{"formula": "TiIrBi", "sg": "F-43m", "xc": "PET-OMAD-S (machine-learned potential)", "bulk modulus [GPa]": 125}
{"formula": "LiO", "sg": "P4_2/mmc", "xc": "SCAN+rVV10", "formation energy [eV per atom]": -1.30, "observed": "Li2O2 (P63/mmc): formation enthalpy -634.3 kJ/mol (298.15 K)"}